Compound & Space group & Case & Method & Remark & Result \\
\hline
orthorhombic PtNiSi$_{2}$ & Pmc2$_{1}$ & - & DFT (PBEsol) & doubtful: it includes the strain energy of another functional's geometry & formation energy from the elements -0.62 eV per atom \\
trigonal InGaNSb & P3m1 & (11$\bar{2}$0) face, 5.8 Å film & DFT-LDA & doubtful: it includes the strain energy of another functional's geometry & surface energy γ 0.53 J/m2 \\
tetragonal CsKRb$_{2}$I$_{2}$Br$_{2}$ & I$\bar{4}$m2 & - & vdW-DF & - & mean atomic volume 47.8 Å³/atom \\
trigonal ordered Ge$_{2.5}$Si$_{0.5}$C & P3m1 & neutral carbon vacancy (site 2 of 2), 32-atom cell, from the pure elements & DFT (PBEsol) & doubtful & E$_{f}$ -2.06 eV \\